1. aqueous [In(C5H10NO2S)(H2O)4]²⁺, pentagonal bipyramidal, singlet, ligand bound by 1 amine N, 1 carboxyl O and 1 thioether S; ligand, in any protonation state: L-methioninate: ωB97M-V/SMD//B3LYP-D4 with no outer waters Wiberg bond order from In to the ligand's carboxyl O 0.33, Wiberg bond order from In to the ligand's amine N 0.35, Wiberg bond order from In to the ligand's thioether S 0.49, lowest Wiberg bond order from In to water 0.23, highest Wiberg bond order from In to water 0.32